* beta-Ta (#136), dilute La impurity: r²SCAN heat of solution of lanthanum on the tantalum sublattice 2.50 eV, ΔH_sol(La on Ta site) at saturation 2.50 eV, change in supercell volume on replacing one tantalum atom with lanthanum 8.3 Å^3